First-principles data

Calculations on FeCoPt [#12] (+2% equibiaxial strain in (100)) with rSCAN yield a net spin moment of 1.73 μ_B/atom.